Calculated properties

r2SCAN gives the (111) AuCu3-type ScIn3 surface in Pm-3m, No. 221 a non-dissociative H2 adsorption energy with the r2SCAN functional of -0.28 eV. r2SCAN predicts that the (001) Zn2GeS4 surface in I-4, No. 82 has a non-dissociative H2 adsorption energy with the r2SCAN functional of -0.07 eV. r2SCAN predicts that the (10-10) Ti3InC2 surface in P63/mmc, No. 194 has a non-dissociative H2 adsorption energy with the r2SCAN functional of -0.30 eV. r2SCAN predicts that the (11-20) wurtzite zinc sulfide surface has a non-dissociative H2 adsorption energy with the r2SCAN functional of -0.06 eV. r2SCAN predicts that the (110) Li2Zn2TeO6 surface in C2/m, No. 12 has a non-dissociative H2 adsorption energy with the r2SCAN functional of -0.10 eV. r2SCAN predicts that the (0001) surface of YHf3N4 in P63/mmc has a non-dissociative H2 adsorption energy with the r2SCAN functional of -0.20 eV. r2SCAN gives the (110) LiAlSi surface in F-43m, No. 216 a non-dissociative H2 adsorption energy with the r2SCAN functional of -0.08 eV. r2SCAN predicts that the (210) WFeB surface in Pnma, No. 62 has a non-dissociative H2 adsorption energy with the r2SCAN functional of -0.60 eV. r2SCAN gives the (001) MoGeAs surface in C2/m, No. 12 a non-dissociative H2 adsorption energy with the r2SCAN functional of -0.32 eV. r2SCAN predicts that the (110) surface of InAlN2 in I-42d has a non-dissociative H2 adsorption energy with the r2SCAN functional of -0.14 eV. r2SCAN predicts that the (100) SrPt2Zn4 surface in P42/mnm, No. 136 has a non-dissociative H2 adsorption energy with the r2SCAN functional of -0.08 eV. r2SCAN predicts that the (001) Ca4Ni3C5 surface in C2/m, No. 12 has a non-dissociative H2 adsorption energy with the r2SCAN functional of -0.15 eV. r2SCAN predicts that the (010) Zr5Ti7O24 surface in Pc, No. 7 has a non-dissociative H2 adsorption energy with the r2SCAN functional of -0.20 eV. r2SCAN predicts that the (10-12) Lu3SeS2 surface in P-3m1, No. 164 has a non-dissociative H2 adsorption energy with the r2SCAN functional of -0.14 eV. r2SCAN gives the (0001) CrSi2-type tantalum digermanide surface a non-dissociative H2 adsorption energy with the r2SCAN functional of -0.62 eV. r2SCAN predicts that the (100) Ca4Ti4O11 surface in P1, No. 1 has a non-dissociative H2 adsorption energy with the r2SCAN functional of -0.08 eV.